* hafnium selenide (Hf3Se) in Cmcm, (110) slab, 10.1 Å film: HSE work function Φ 3.6 eV
* Ti3Ir2NiGaSi2 in Amm2: r²SCAN isotropic aggregate VS 3.064 km s⁻¹, elastic-constant Debye temperature TD 422.8 K
* RbAlPH(11-20) in P63mc, 7.9 Å film: HSE E_surf 0.5 J/m²
* Ba3Mg2Cu2Sb4 in P-3m1, Bi substituting for Sb (4-fold site), 1 in 16: r²SCAN substitutional energy 0.5 eV
* NpPd2Ge2 in I4/mmm: GGA-PBEsol unit-cell parameter a 4.113 Å, lattice parameter c 10.47 Å, mass per unit volume 11.16 g/cm3, average nearest-neighbor distance 2.591 Å, separation of the closest pair of atoms 2.410 Å; vs experimental value: a = 4.252, c = 10.11 Å (ThCr2Si2 type, X-ray powder diffraction)
* calcium indium iridium germanide (CaIn2Ir4Ge4) in I-42m, (100) slab, 10.3 Å film: r²SCAN+D3(BJ) calculated band gap Eg 0.0 eV
* Au3InBi2 in C2/m, Zn substituting for In, 1 in 6: optB88-vdW (remark: doubtful: it includes the strain energy of another functional's geometry) substitutional energy 0.3 eV
* Lu4Sn3GeO14 in R-3m: GGA-PBEsol volume 12 Å³/atom
* Au3InSbBi in P21/m, neutral Sb vacancy, 24-atom cell, from the pure elements: r²SCAN (remark: doubtful: it includes the strain energy of another functional's geometry) formation energy E_f 0.2 eV
* Be2AsN3 in Cmc21: r²SCAN volume 9 Å³/atom
* CuAl2O4 spinel: HSE total magnetization of the cell 8 Bohr magnetons, maximum site-projected spin moment 0.825 Bohr magnetons
* strontium yttrium gold selenide (SrYAuSe3) in P21/m, (010) slab, 8.2 Å film: GAM E_vac − E_CBM 3.5 eV
* Ge9C in Cm, neutral Ge interstitial, 30-atom cell: r²SCAN largest host-atom relaxation distance 1.045 Å
* BSe in P-3m1, sheet, 1 layer: DFT-LDA E_vac − E_CBM 2.8 eV
* Pd2SbTe3 in P-3, Te_Pd[0] (next to 2 Sb and 4 Te), 36-atom cell: MS-B86bl N(E) within ~0.4 eV of EF 0.482 states/eV per atom
* CdZnSe2 in Pmn21, (100) surface, 8.2 Å film: GGA-PBEsol ionization potential (IP) 5.8 eV
* Mg2Sc3Pd4 in P-3m1: SevenNet-l3i5 (machine-learned potential) formation energy from the elements -0.7 eV per atom
* titanium silicide (Ti5Si4) in P41212, Hf_Ti (14-fold site), 1 in 20: HSE N(E) within ~0.4 eV of EF 0.452 states/eV per atom
* Cs2Po5(001) in C2/m, 10.6 Å film: GGA-PBEsol E_surf 0.2 J/m²
* zinc cadmium oxide (Zn2CdO3) in Cmc21: r²SCAN unit-cell parameter a 10.14 Å, length of lattice vector b 5.851 Å, lattice parameter c 5.342 Å, mass per unit volume 6.100 g/cm3, average nearest-neighbor distance 2.010 Å, separation of the closest pair of atoms 1.969 Å
* WMn2 intermetallic in P63/mmc: vdW-DF3-opt2 N(E) within ~0.4 eV of EF 1.272 states/eV per atom
* Pd3InSn2 intermetallic in Cmcm: PET-OMAD-S (machine-learned potential) formation energy from the elements -0.5 eV per atom
* In5SnSb3Te in P1: GGA-PBEsol unit-cell parameter a 6.550 Å, length of lattice vector b 8.018 Å, lattice parameter c 8.022 Å
* mercury bismuth oxide (Hg7BiO8) in Cm, close pair: optPBE-vdW (remark: doubtful: it includes the strain energy of another functional's geometry) defect–defect interaction energy (negative if attractive) -0.348 eV
* BaRhCu2 intermetallic in R3m: HSE (remark: doubtful: it includes the strain energy of another functional's geometry) formation energy from the elements -0.1 eV per atom
* W3Ag intermetallic in Pm-3m, Nb_W, 1 in 24: v2-sregTM N(E) within ~0.4 eV of EF 0.613 states/eV per atom
* strontium indium phosphide (Sr3In2P4) in Pnnm, (001) slab, 8.6 Å film: GGA-PBEsol calculated direct gap Eg,dir 0.720 eV
* CaZnGa3 in I4mm, (100) surface, 8.3 Å film: HSE N(E) within ~0.2 eV of EF 0.349 states/eV per atom
* CaPd2Sn intermetallic, (100)-oriented slab, about 8 Å thick (on the ordered crystal's own axes), with Ge for the outermost Sn: HISS work function Φ 3.1 eV
* PbFI in P4/nmm, sheet, 1 layer: GLLB-SC calculated band gap Eg 4.2 eV
* calcium gold arsenide (CaAuAs) in P63mc: r²SCAN (remark: doubtful) incompressibility 69 GPa
* Mn3Ni2 intermetallic in P4/mmm, (110) slab, 7.8 Å film: r²SCAN E_surf 1.9 J/m²